DFT results

Within DFT-r2SCAN, Cr<sub>2</sub>FeTe<sub>4</sub> in C2/m, #12 is found to have a Fe-site V<sub>zz</sub> of 10.2 ×10²¹ V/m², an asymmetry parameter η of the Fe EFG tensor of 0.73, a Cr-site V<sub>zz</sub> of 0.42 ×10²¹ V/m², an asymmetry parameter η of the Cr EFG tensor of 0.63, an absolute value of eQV_zz/h at the chromium nucleus of 1.51 MHz and a maximum chromium nuclear quadrupole resonance (NQR) frequency of 0.804 MHz.
Within DFT-r2SCAN, Mg2GaSn in P4/mmm is found to have a Mg-site V<sub>zz</sub> of -0.16 ×10²¹ V/m², an asymmetry parameter η of the Mg EFG tensor of 0.66, an absolute value of eQV_zz/h at the magnesium nucleus of 0.785 MHz, a maximum magnesium nuclear quadrupole resonance (NQR) frequency of 0.220 MHz, a Ga-site V<sub>zz</sub> of -3.97 ×10²¹ V/m² and an asymmetry parameter η of the Ga EFG tensor of 0.00.
Within r2SCAN+U, MnCaSi<sub>2</sub>O<sub>6</sub> in C2/c, #15 is found to have a Ca-site V<sub>zz</sub> of -4.32 ×10²¹ V/m², an asymmetry parameter η of the Ca EFG tensor of 0.91, an absolute value of eQV_zz/h at the calcium nucleus of 4.27 MHz, a maximum calcium nuclear quadrupole resonance (NQR) frequency of 0.833 MHz, a Mn-site V<sub>zz</sub> of 1.47 ×10²¹ V/m² and an asymmetry parameter η of the Mn EFG tensor of 0.14.
Within DFT-r2SCAN, MoPaO<sub>5</sub> in C2/c, #15 is found to have a Mo-site V<sub>zz</sub> of -6.10 ×10²¹ V/m², an asymmetry parameter η of the Mo EFG tensor of 0.82, an absolute value of eQV_zz/h at the molybdenum nucleus of 3.24 MHz and a maximum molybdenum nuclear quadrupole resonance (NQR) frequency of 0.883 MHz.